{"formula": "TiReS2Te2", "sg": "P-6m2", "case": "on the lattice of TaReS2Te2", "xc": "PBE+D3(BJ)", "DOS within ~0.2 eV of E_F [states/eV per atom]": 0.942}
{"formula": "ScZn3C2", "sg": "P6/mmm", "xc": "WC", "remark": "doubtful", "DOS within ~0.2 eV of E_F [states/eV per atom]": 0.428}